Crystal, Symmetry, Theory, Result
LaPt4Cd, Cmmm, r²SCAN, density 14.64 g/cm³; energy above competing phases 87 meV/atom; cohesive energy 5.43 eV/atom; states at Fermi level 0.45 per eV per atom
FeNbO4, I4_1md, r2SCAN+U, density 5.28 g/cm³
ScTiRe, I4mm, r²SCAN, density 8.49 g/cm³; energy above competing phases 127 meV/atom; cohesive energy 5.61 eV/atom; states at Fermi level 0.52 per eV per atom
TaNb2C3, P63/mmc, r²SCAN, density 9.79 g/cm³; cohesive energy 7.87 eV/atom; states at Fermi level 0.34 per eV per atom
Co6Ga2Se7S2, Cm, r²SCAN, density 5.07 g/cm³; energy above competing phases 14 meV/atom; cohesive energy 3.85 eV/atom
NaBiS2, R-3m, GGA-PBE, density 5.02 g/cm³; cohesive energy 3.19 eV/atom
IrBS3, C2/m, r²SCAN, density 6.59 g/cm³; energy above competing phases 158 meV/atom; cohesive energy 4.78 eV/atom
K2NiPdF6, P4/mbm, r2SCAN+U, density 4.24 g/cm³; energy above competing phases 7 meV/atom